DFT results

trigonal NaNiF4 (space group P312) by r2SCAN+U => net magnetic moment μ 0.28 μB per atom
tetragonal KFe3O4 (space group I-42d) by r2SCAN+U => net magnetic moment μ 0.00 μB per atom
monoclinic KAuCl3 (space group C2/m) by HSEsol => net magnetic moment μ 0.00 μB per atom
CaBe2(BO3)2 (space group Fddd) by DFT-r2SCAN => net magnetic moment μ 0.00 μB per atom
hexagonal ErHTe (space group P-6m2) by r2SCAN+rVV10 (remark: 4f moments left out) => net magnetic moment μ 0.00 μB per atom
Ni7Ga (space group Fm-3m) by DFT-PBE => net magnetic moment μ 0.40 μB per atom
BaHCl (space group P4/nmm) by DFT-r2SCAN => net magnetic moment μ 0.00 μB per atom
cubic ordered K0.75Li2.25Bi (space group Pm-3m) by r2SCAN+rVV10 => net magnetic moment μ 0.00 μB per atom
triclinic Cs11Ni9O20 (space group P1) by DFT-r2SCAN (remark: the magnetic order is undecided) => net magnetic moment μ 0.10 μB per atom
Tm(OH)3 (space group P1) by optB86b-vdW (remark: 4f moments left out) => net magnetic moment μ 0.00 μB per atom
tetragonal Sr2MnAlAsO3 (space group P4/nmm) by DFT-r2SCAN => net magnetic moment μ 0.00 μB per atom
monoclinic LiBe2BO4 (space group Pc) by DFT-r2SCAN => net magnetic moment μ 0.00 μB per atom
trigonal Na13Ca2U2P3 (space group P-3m1) by DFT-r2SCAN => net magnetic moment μ 0.00 μB per atom
triclinic Rb3Tl7S5 (space group P1) by DFT-PBEsol => net magnetic moment μ 0.00 μB per atom
orthorhombic Na3AuO2 (space group Fmmm) by DFT-r2SCAN => net magnetic moment μ 0.00 μB per atom
orthorhombic LiCoSbO4 (space group Imma) by DFT-r2SCAN => net magnetic moment μ 0.00 μB per atom